triclinic CrV2Cl6 [P-1, #2] by DFT-HSE06 -> calculated smallest direct band-gap energy Eg,dir 3.23 eV
BiAs3Se6 [P21/m] by DFT-HSE06 -> calculated smallest direct band-gap energy Eg,dir 1.18 eV, calculated band gap with SOC 0.87 eV, calculated lowest direct energy gap with spin–orbit effects 1.02 eV
monoclinic RbBiIF3 [C2/m, #12] by DFT-HSE06 -> calculated smallest direct band-gap energy Eg,dir 4.09 eV, calculated band gap with SOC 3.04 eV, calculated lowest direct energy gap with spin–orbit effects 3.18 eV
orthorhombic CH3I [Pnma, #62] by r2SCAN+rVV10 -> calculated smallest direct band-gap energy Eg,dir 3.74 eV, calculated band gap with SOC 3.57 eV
monoclinic Rb2LuSi4O10F [P21/m, #11] by DFT-HSE06 -> calculated smallest direct band-gap energy Eg,dir 6.75 eV, calculated band gap with SOC 6.44 eV
rhombohedral Ba3In(BO3)3 [R-3, #148] by DFT-HSE06 -> calculated smallest direct band-gap energy Eg,dir 5.62 eV, calculated band gap with SOC 5.46 eV
triclinic C15H17NO2 [P-1, #2] by DFT-HSE06 -> calculated smallest direct band-gap energy Eg,dir 4.28 eV, calculated band gap with SOC 4.28 eV
monoclinic MgZn2Br6 [C2/c, #15] by DFT-HSE06 -> calculated smallest direct band-gap energy Eg,dir 4.28 eV, calculated band gap with SOC 4.15 eV, calculated lowest direct energy gap with spin–orbit effects 4.15 eV
monoclinic Ca2CrVO6 [P21/c, #14] by r2SCAN+U -> calculated smallest direct band-gap energy Eg,dir 1.16 eV
tetragonal Ca3Cu2O4F2 [I4/mmm, #139] by r2SCAN+U -> calculated smallest direct band-gap energy Eg,dir 2.07 eV
Mg4P6ON12 [I-43m] by DFT-HSE06 -> calculated smallest direct band-gap energy Eg,dir 5.56 eV, calculated band gap with SOC 5.31 eV
rhombohedral Rb2K2CdAs2 [R-3m, #166] by DFT-HSE06 -> calculated smallest direct band-gap energy Eg,dir 1.30 eV, calculated band gap with SOC 1.19 eV
tetragonal Ag2SeO4 [I-42m, #121] by DFT-HSE06 -> calculated smallest direct band-gap energy Eg,dir 2.65 eV, calculated band gap with SOC 1.73 eV
trigonal Ce2O2Se [P-3m1, #164] by DFT-r2SCAN -> calculated smallest direct band-gap energy Eg,dir 0.52 eV
trigonal AcCoRhO6 [P312, #149] by DFT-HSE06 -> calculated smallest direct band-gap energy Eg,dir 1.06 eV
triclinic C30H28Co2N6O10 [P-1, #2] by r2SCAN+rVV10 -> calculated smallest direct band-gap energy Eg,dir 1.86 eV
K3GdAs2S8 [C2/c] by r2SCAN+rVV10 -> calculated smallest direct band-gap energy Eg,dir 2.11 eV
rhombohedral K3Li3MgBr8 [R-3m, #166] by r2SCAN+rVV10 -> calculated smallest direct band-gap energy Eg,dir 4.87 eV
hexagonal Zn2Mn3O8 [P63mc, #186] by DFT-HSE06 -> calculated smallest direct band-gap energy Eg,dir 3.04 eV
orthorhombic TlCuNpS3 [Cmcm, #63] by DFT-HSE06 -> calculated smallest direct band-gap energy Eg,dir 1.94 eV
hexagonal Mg2Mn3O8 [P63mc, #186] by DFT-HSE06 -> calculated smallest direct band-gap energy Eg,dir 3.30 eV
Na2YbNb2O7 [Imm2] by DFT-HSE06 -> calculated smallest direct band-gap energy Eg,dir 0.69 eV
tetragonal Cs2PaSeI5 [I4mm, #107] by DFT-HSE06 -> calculated smallest direct band-gap energy Eg,dir 2.67 eV, calculated band gap with SOC 2.29 eV, calculated lowest direct energy gap with spin–orbit effects 2.39 eV
CsNbF6 [R-3] by DFT-HSE06 -> calculated smallest direct band-gap energy Eg,dir 7.71 eV, calculated band gap with SOC 7.63 eV
triclinic NaFeCl14 [P1, #1] by DFT-HSE06 -> calculated smallest direct band-gap energy Eg,dir 1.62 eV
tetragonal VBr4 [P-42m, #111] by DFT-HSE06 -> calculated smallest direct band-gap energy Eg,dir 1.82 eV
monoclinic CaNiRhO4 [C2/c, #15] by DFT-HSE06 -> calculated smallest direct band-gap energy Eg,dir 1.13 eV
monoclinic RbCoVSe3 [P21/m, #11] by DFT-HSE06 -> calculated smallest direct band-gap energy Eg,dir 1.10 eV
triclinic C5H11Cl2NO2PtS [P1, #1] by DFT-HSE06 -> calculated smallest direct band-gap energy Eg,dir 4.51 eV, calculated band gap with SOC 4.31 eV, calculated lowest direct energy gap with spin–orbit effects 4.31 eV
trigonal Cs3KMn2Cl8 [P-3m1, #164] by DFT-HSE06 -> calculated smallest direct band-gap energy Eg,dir 5.41 eV
monoclinic Nb2Ru2SbAs [Pm, #6] by DFT-HSE06 -> calculated smallest direct band-gap energy Eg,dir 1.40 eV, calculated band gap with SOC 0.94 eV, calculated lowest direct energy gap with spin–orbit effects 1.39 eV
orthorhombic CdBeS2 [Pmc21, #26] by DFT-HSE06 -> calculated smallest direct band-gap energy Eg,dir 3.25 eV, calculated band gap with SOC 3.25 eV